crystal & system & functional & remark & result \\
\hline
the reaction C2H6* → C2H5* + H* on Al-terminated RuAl(100) & - & optB88-vdW//rev-vdW-DF2 & not checked against measurements & reaction energy for separately adsorbed reactants and products -0.04 eV \\
MoO$_2$(CH$_3$)Br(a) → MoO$_2$Br(a) + CH$_3$(a) on the molybdenum (111) surface & - & RPBE//rev-vdW-DF2 & this method puts whole depositions too far uphill & reaction energy for separately adsorbed reactants and products -0.42 eV \\
amorphous SiO$_2$ film surface with an areal OH density of 4.1/nm² & reaction O-H* + Ru(tmm)(CO)3 → O-Ru(CO)3(tmm·H)* (Ru(tmm)(CO)3 = tricarbonyl(trimethylenemethane)ruthenium) at a full inhibitor layer of (tert-butyl)(dimethylamino)dimethylsilane (bound by SiMe2(tBu)(NMe2) + H* → SiC6H15* + C2H7N; 2.1 per nm²), less one molecule per cell,, supercell area of 1.45 nm² & rev-vdW-DF2//r2SCAN+rVV10 & not checked against measurements; one patch of a glass that a learned potential made; the slab has a lower form & final-state energy with products adsorbed, relative to reactants at infinite separation -0.23 eV \\
reaction Ru(cymene)(chd)* + O* → Ru(chd)* + cyclo[C(CH(CH3)2)CHCHC(CH3)(O)CHCH]* on Ru(10-15) & chd: 1,3-cyclohexadiene, cymene: p-cymene & rev-vdW-DF2 & this method puts whole depositions too far uphill & reaction energy for separately adsorbed reactants and products 0.77 eV \\
AlHF(ads) → AlF(ads) + H(ads) on the Rh(111) surface & - & RPBE//rev-vdW-DF2 & this method puts whole depositions too far uphill; a bond is so stretched that an adsorbate may be little more than its pieces & reaction energy for separately adsorbed reactants and products -0.06 eV \\
W(110) (clean surface) & reaction SiH3(NSi2H6) → SiH3* + NSi2H6*, supercell area of 1.13 nm² & optB88-vdW//r2SCAN+rVV10 & not checked against measurements; other bonds change too & final-state energy with products adsorbed, relative to reactants at infinite separation -4.98 eV \\
the reaction Ir(CH2CHCH2)(CO)3* + O* → Ir(CO)3* + CH2CH(CH2)O* on Ir(211) & - & RPBE//rev-vdW-DF2 & this method puts whole depositions too far uphill & reaction energy for separately adsorbed reactants and products -1.22 eV \\
amorphous Al$_2$O$_3$ film surface with an areal OH density of 7.2/nm² & reaction O-H* + Ru(tmm)(CO)3 → O-Ru(CO)3(tmm·H)* (Ru(tmm)(CO)3 = tricarbonyl(trimethylenemethane)ruthenium) at a full inhibitor layer of acetylacetone (enol) (bound by Hacac + OH* → C5H7O2* + H2O; 3.6 per nm²), less one molecule per cell,, supercell area of 1.11 nm² & r2SCAN+rVV10 & not checked against measurements; one patch of a glass that a learned potential made; the slab has a lower form & final-state energy with products adsorbed, relative to reactants at infinite separation 0.31 eV \\